Task: estimate the HSE result for the (010) face of monoclinic BaLaAlTe4 (P2_1/m) (top layer Te, then BaLaAlTe2, from the bulk band edges).
Answer: ionisation energy 5.32 eV

Task: estimate the HSE result for the (100) face of triclinic Cu2InAlSe3S (P1) (top layer Se, then In, Se and Al, from the bulk band edges).
Answer: ionisation energy 5.83 eV

Q: What does HSE give for the (10-1) face of monoclinic Cs2NaCo(CN)6 (P2_1/c) (top layer N, then N, C and C, from the bulk band edges)?
A: The ionisation energy is 8.58 eV.

Q: What does r²SCAN give for the (010) face of orthorhombic Ca2PdO4 (Pbam) (top layer O, then Pd, from the bulk band edges)?
A: The ionisation energy is 6.48 eV.

Q: What does HSE give for the (013) face of orthorhombic NbIrS4 (Pmn2_1) (top layer S, then S, NbS (out of Nb2S), half a plane of S, S, IrS (out of IrS2), Nb, S and Ir2S2, from the bulk band edges)?
A: The ionisation energy is 6.20 eV.

Q: What does HSE give for the (110) face of cubic Ba2NiRhO6 (Fm-3m) (top layer 2 O, then Ba2NiRhO2, from the bulk band edges)?
A: The ionisation energy is 6.56 eV.

Task: estimate the HSE result for the (110) face of tetragonal zircon BiVO4 (top layer 2 O, then BiV, from the bulk band edges).
Answer: ionisation energy 8.34 eV

Task: estimate the HSE result for the (210) surface of RbH2PO2 (Pnma) (ending in H over O, from the bulk band edges).
Answer: ionisation energy 7.08 eV